Crystal	Symmetry	Functional	Calculated band-gap energy (incl. SOC) [eV]
PtSr2Ge2	C2/m	DFT (r2SCAN)	0.00